DFT results

* the reaction SiI3CH2CHCH2* → CH2CHCH2* + SiI3* on Si-terminated PtSi(011) (axes b < a < c): harmonic transition-state theory on rev-vdW-DF2 (remark: this method missed its lab check on barriers; a much lower path may exist; only an estimate, as no saddle converged) log10 of the forward rate constant in s⁻¹ (200 °C) -0.3, log10 of the forward rate constant in s⁻¹ (300 °C) 2.2, log10 of the forward rate constant in s⁻¹ (400 °C) 4.1, log10 of the reaction probability per collision from the gas (300 °C) -0.7
* reaction Ta(N(CH3)2)N* → TaN* + N(CH3)2* on N-terminated ε-TaN(10-11): harmonic transition-state theory on rev-vdW-DF2 (remark: this method missed its lab check on barriers) log10 of the forward rate constant in s⁻¹ (200 °C) 4.4, log10 of the forward rate constant in s⁻¹ (300 °C) 5.8, log10 of the forward rate constant in s⁻¹ (400 °C) 6.8, log10 of the backward rate constant in s⁻¹ (300 °C, per site at unit coverages) 7.7
* surface reaction BCl_ads + H_ads → HCl_ads + B_ads on Ir(111): harmonic transition-state theory on RPBE//rev-vdW-DF2 (remark: only an estimate, as no saddle converged) log10 of the forward rate constant in s⁻¹ (200 °C, per site at unit coverages) -6.8, log10 of the forward rate constant in s⁻¹ (300 °C, per site at unit coverages) -3.3, log10 of the forward rate constant in s⁻¹ (400 °C, per site at unit coverages) -0.8, log10 of the backward rate constant in s⁻¹ (300 °C, per site at unit coverages) 12.7
* cyclo[CCCHCHCHCH](a) → cyclo[CCCCHCHCH](a) + H(a) step on an Al3Ti(110) slab with Al termination: harmonic transition-state theory on optB88-vdW//rev-vdW-DF2 (remark: the same calculation in rev-vdW-DF2 missed its lab check on barriers) log10 of the forward rate constant in s⁻¹ (200 °C) -3.4, log10 of the forward rate constant in s⁻¹ (300 °C) -0.5, log10 of the forward rate constant in s⁻¹ (400 °C) 1.5, log10 of the backward rate constant in s⁻¹ (300 °C, per site at unit coverages) 3.9
* ring-opening step cyclo[CCCHCHCHCH]* → CCHCHCHCHC* on the Si-terminated Mo3Si(110) surface: harmonic transition-state theory on optB88-vdW//rev-vdW-DF2 (remark: the same calculation in rev-vdW-DF2 missed its lab check on barriers) log10 of the forward rate constant in s⁻¹ (200 °C) -2.1, log10 of the forward rate constant in s⁻¹ (300 °C) 0.7, log10 of the forward rate constant in s⁻¹ (400 °C) 2.6, log10 of the backward rate constant in s⁻¹ (300 °C) 6.1
* decomposition of adsorbed Ru(CH2CHCHCH2)(CO) to adsorbed Ru(CO) and adsorbed CH2CHCHCH2 on the Ru(0001) surface: harmonic transition-state theory on r²SCAN+rVV10//rev-vdW-DF2 (remark: the same calculation in rev-vdW-DF2 missed its lab check on barriers) log10 of the forward rate constant in s⁻¹ (200 °C) 6.9, log10 of the forward rate constant in s⁻¹ (300 °C) 7.9, log10 of the forward rate constant in s⁻¹ (400 °C) 8.7, log10 of the backward rate constant in s⁻¹ (300 °C, per site at unit coverages) 9.0
* *HCHO → *HCO + *H on Al3Ta(110) (Al-terminated): harmonic transition-state theory on RPBE//rev-vdW-DF2 log10 of the forward rate constant in s⁻¹ (200 °C) 5.4, log10 of the forward rate constant in s⁻¹ (300 °C) 6.8, log10 of the forward rate constant in s⁻¹ (400 °C) 7.9, log10 of the reaction probability per collision from the gas (300 °C) -3.7
* dissociation of Mo(N(CH3)2)* into Mo* and N(CH3)2* on Si-terminated Mo5Si3(110): harmonic transition-state theory on r²SCAN+rVV10//rev-vdW-DF2 (remark: the same calculation in rev-vdW-DF2 missed its lab check on barriers) log10 of the forward rate constant in s⁻¹ (200 °C) -3.0, log10 of the forward rate constant in s⁻¹ (300 °C) -0.3, log10 of the forward rate constant in s⁻¹ (400 °C) 1.6, log10 of the backward rate constant in s⁻¹ (300 °C, per site at unit coverages) 4.9
* *CH3C → *CH2C + *H over Mo(321): harmonic transition-state theory on r²SCAN+rVV10//rev-vdW-DF2 (remark: the same calculation in rev-vdW-DF2 missed its lab check on barriers) log10 of the forward rate constant in s⁻¹ (200 °C) 11.1, log10 of the forward rate constant in s⁻¹ (300 °C) 11.4, log10 of the forward rate constant in s⁻¹ (400 °C) 11.7, log10 of the backward rate constant in s⁻¹ (300 °C, per site at unit coverages) 4.5
* elementary step CH3OH* → CH2OH* + H* at the Co/Si-terminated (110) surface of CoSi2: harmonic transition-state theory on r²SCAN+rVV10//rev-vdW-DF2 (remark: the same calculation in rev-vdW-DF2 missed its lab check on barriers) log10 of the forward rate constant in s⁻¹ (200 °C) 1.5, log10 of the forward rate constant in s⁻¹ (300 °C) 3.3, log10 of the forward rate constant in s⁻¹ (400 °C) 4.6, log10 of the backward rate constant in s⁻¹ (300 °C, per site at unit coverages) 3.0, log10 of the reaction probability per collision from the gas (300 °C) -6.5
* the reaction CH3CHCHC* → CH2CHCHC* + H* on Rh(211): harmonic transition-state theory on rev-vdW-DF2 (remark: this method missed its lab check on barriers) log10 of the forward rate constant in s⁻¹ (200 °C) 10.3, log10 of the forward rate constant in s⁻¹ (300 °C) 10.7, log10 of the forward rate constant in s⁻¹ (400 °C) 10.9, log10 of the backward rate constant in s⁻¹ (300 °C, per site at unit coverages) 6.8
* decomposition of adsorbed CH2NH2 to adsorbed CH2 and adsorbed NH2 on the W(110) surface: harmonic transition-state theory on rev-vdW-DF2 (remark: this method missed its lab check on barriers) log10 of the forward rate constant in s⁻¹ (200 °C) 6.2, log10 of the forward rate constant in s⁻¹ (300 °C) 7.5, log10 of the forward rate constant in s⁻¹ (400 °C) 8.4, log10 of the backward rate constant in s⁻¹ (300 °C, per site at unit coverages) -3.1
* the reaction CH3N(C)CH2CNCH3* → CH3N(C)CH2CNCH2* + H* on Co(0001): harmonic transition-state theory on optB88-vdW//rev-vdW-DF2 (remark: the same calculation in rev-vdW-DF2 missed its lab check on barriers) log10 of the forward rate constant in s⁻¹ (200 °C) 2.1, log10 of the forward rate constant in s⁻¹ (300 °C) 4.0, log10 of the forward rate constant in s⁻¹ (400 °C) 5.3, log10 of the backward rate constant in s⁻¹ (300 °C, per site at unit coverages) 7.7
* decomposition SiH3* → SiH2* + H* over MnP-structured RhSi (011), Si termination, axes b < a < c: harmonic transition-state theory on rev-vdW-DF2 (remark: this method missed its lab check on barriers) log10 of the forward rate constant in s⁻¹ (200 °C) 11.0, log10 of the forward rate constant in s⁻¹ (300 °C) 11.4, log10 of the forward rate constant in s⁻¹ (400 °C) 11.6, log10 of the backward rate constant in s⁻¹ (300 °C, per site at unit coverages) 10.3
* reaction Al(CH3CH(CH2)CH3)(dmap)* → Al(CH3CH(CH2)CH3)* + dmap* on Al-terminated θ-CuAl2(001), dmap: 1-dimethylamino-2-propoxide: harmonic transition-state theory on rev-vdW-DF2 (remark: this method missed its lab check on barriers; DFT didn't follow the whole path) log10 of the forward rate constant in s⁻¹ (200 °C) 2.4, log10 of the forward rate constant in s⁻¹ (300 °C) 4.2, log10 of the forward rate constant in s⁻¹ (400 °C) 5.5, log10 of the backward rate constant in s⁻¹ (300 °C, per site at unit coverages) 5.9
* *CH3Br → *CH3 + *Br on C54-TiSi2(111) (Si-terminated): harmonic transition-state theory on RPBE//rev-vdW-DF2 (remark: the reactant is unbound in this method, so this means little) log10 of the forward rate constant in s⁻¹ (200 °C) 5.2, log10 of the forward rate constant in s⁻¹ (300 °C) 6.6, log10 of the forward rate constant in s⁻¹ (400 °C) 7.5
* BN_ads → B_ads + N_ads on CoAl(110), Al/Co-terminated: harmonic transition-state theory on RPBE//rev-vdW-DF2 log10 of the forward rate constant in s⁻¹ (200 °C) -3.3, log10 of the forward rate constant in s⁻¹ (300 °C) -0.5, log10 of the forward rate constant in s⁻¹ (400 °C) 1.6, log10 of the backward rate constant in s⁻¹ (300 °C, per site at unit coverages) 2.3
* elementary step ScBr3* → ScBr2* + Br* at the Al/Sc-terminated (111) surface of Al3Sc: harmonic transition-state theory on optB88-vdW//rev-vdW-DF2 (remark: the same calculation in rev-vdW-DF2 missed its lab check on barriers) log10 of the forward rate constant in s⁻¹ (200 °C) 3.9, log10 of the forward rate constant in s⁻¹ (300 °C) 5.5, log10 of the forward rate constant in s⁻¹ (400 °C) 6.5, log10 of the backward rate constant in s⁻¹ (300 °C, per site at unit coverages) 11.4, log10 of the reaction probability per collision from the gas (300 °C) 0.0
* dissociation of adsorbed BO into adsorbed B and O on the Ni-terminated δ-Ni2Si(100) surface (lattice parameters b < a < c): harmonic transition-state theory on optB88-vdW//rev-vdW-DF2 (remark: the same calculation in rev-vdW-DF2 missed its lab check on barriers) log10 of the forward rate constant in s⁻¹ (200 °C) -10.1, log10 of the forward rate constant in s⁻¹ (300 °C) -6.2, log10 of the forward rate constant in s⁻¹ (400 °C) -3.4, log10 of the backward rate constant in s⁻¹ (300 °C, per site at unit coverages) 6.7
* the reaction HfNBr* → HfN* + Br* on Hf/N-terminated HfN(100): harmonic transition-state theory on r²SCAN+rVV10//rev-vdW-DF2 (remark: the same calculation in rev-vdW-DF2 missed its lab check on barriers; the program warned about an electronic state) log10 of the forward rate constant in s⁻¹ (200 °C) 6.0, log10 of the forward rate constant in s⁻¹ (300 °C) 7.1, log10 of the forward rate constant in s⁻¹ (400 °C) 7.9, log10 of the backward rate constant in s⁻¹ (300 °C, per site at unit coverages) 10.3
* *SiHN(CH3)2 → *SiN(CH3)2 + *H on NiSi2(111) (Si-terminated): harmonic transition-state theory on r²SCAN+rVV10//rev-vdW-DF2 (remark: the same calculation in rev-vdW-DF2 missed its lab check on barriers) log10 of the forward rate constant in s⁻¹ (200 °C) 7.7, log10 of the forward rate constant in s⁻¹ (300 °C) 8.7, log10 of the forward rate constant in s⁻¹ (400 °C) 9.4, log10 of the backward rate constant in s⁻¹ (300 °C, per site at unit coverages) 7.2
* Mo(NH2)F4* → Mo(NH)F4* + H* on the Mo/N-terminated β-Mo2N(001) surface: harmonic transition-state theory on r²SCAN+rVV10//rev-vdW-DF2 (remark: the same calculation in rev-vdW-DF2 missed its lab check on barriers; may include the slab's own magnetism) log10 of the forward rate constant in s⁻¹ (200 °C) -2.0, log10 of the forward rate constant in s⁻¹ (300 °C) 0.7, log10 of the forward rate constant in s⁻¹ (400 °C) 2.5
* the reaction SiHN(CH3)2* → SiN(CH3)2* + H* on Si-terminated tetragonal MoSi2(112): harmonic transition-state theory on optB88-vdW//rev-vdW-DF2 (remark: the same calculation in rev-vdW-DF2 missed its lab check on barriers; the surface itself rearranges; a lower path, on which other bonds change too, may exist; the barrier may be too low, as DFT didn't follow the whole path) log10 of the forward rate constant in s⁻¹ (200 °C) 5.5, log10 of the forward rate constant in s⁻¹ (300 °C) 7.1, log10 of the forward rate constant in s⁻¹ (400 °C) 8.1
* reaction Ni(Me-amd)* → Ni* + Me-amd* on Al/Ni-terminated NiAl(110) precovered with 5.3 Al(CH3) per nm², 0.94 nm² cell, Me-amd: N,N'-dimethylacetamidinate: harmonic transition-state theory on rev-vdW-DF2 (remark: this method missed its lab check on clean surfaces' barriers; an adsorbed state may be short-lived; the saddle has no imaginary mode on a rigid slab) log10 of the forward rate constant in s⁻¹ (200 °C) 7.3, log10 of the forward rate constant in s⁻¹ (300 °C) 8.2, log10 of the forward rate constant in s⁻¹ (400 °C) 8.9, log10 of the backward rate constant in s⁻¹ (300 °C, per site at unit coverages) 3.9
* elementary step CHCHCHC* → CHCHC* + CH* on CoSi(100) with mixed Co/Si termination: harmonic transition-state theory on RPBE//rev-vdW-DF2 log10 of the forward rate constant in s⁻¹ (200 °C) -1.4, log10 of the forward rate constant in s⁻¹ (300 °C) 1.2, log10 of the forward rate constant in s⁻¹ (400 °C) 3.1, log10 of the backward rate constant in s⁻¹ (300 °C, per site at unit coverages) 4.7
* reaction (Cp)* → CHCHCHCHCH* on Al/Rh-terminated RhAl(110): harmonic transition-state theory on r²SCAN+rVV10//rev-vdW-DF2 (remark: the same calculation in rev-vdW-DF2 missed its lab check on barriers) log10 of the forward rate constant in s⁻¹ (200 °C) -4.8, log10 of the forward rate constant in s⁻¹ (300 °C) -1.7, log10 of the forward rate constant in s⁻¹ (400 °C) 0.5, log10 of the backward rate constant in s⁻¹ (300 °C) 6.5
* reaction Ru(CH2C(CH)CH2)* → Ru* + CH2C(CH)CH2* on Ru/Si-terminated CsCl-type RuSi(110): harmonic transition-state theory on rev-vdW-DF2 (remark: this method missed its lab check on barriers) log10 of the forward rate constant in s⁻¹ (200 °C) -3.3, log10 of the forward rate constant in s⁻¹ (300 °C) -0.5, log10 of the forward rate constant in s⁻¹ (400 °C) 1.5, log10 of the backward rate constant in s⁻¹ (300 °C, per site at unit coverages) 9.8
* *CFO → *CF + *O over Cu(111): harmonic transition-state theory on RPBE//rev-vdW-DF2 log10 of the forward rate constant in s⁻¹ (200 °C) -13.1, log10 of the forward rate constant in s⁻¹ (300 °C) -8.7, log10 of the forward rate constant in s⁻¹ (400 °C) -5.6, log10 of the backward rate constant in s⁻¹ (300 °C, per site at unit coverages) 5.5